First-principles data

formula, space group, system, method, remark, result
ZnCdBe2Te3Se, Cm, "(010)-oriented surface, film thickness 4.1 Å", HSE06@PBE, -, electron affinity 2.63 eV
Sn2Ni3Au2, C2/m, -, PBEsol, doubtful: it includes the strain energy of another functional's geometry, formation energy -0.03 eV per atom